[PBE+U] HoEu2Rh2Ge3 (Cmcm): unit cell dimension a = 4.281 Å, unit cell dimension b = 11.90 Å, length of lattice vector c = 14.08 Å
[DFT-PBE] intermetallic NiWNb₂Mo₄ (P4/mmm): unit cell dimension a = 4.485 Å, length of lattice vector c = 6.305 Å, density = 10.63 g/cm^3, mean nearest-neighbor separation = 2.737 Å, smallest first-neighbour distance of tungsten = 2.733 Å, longest W bond length in the first coordination shell = 2.733 Å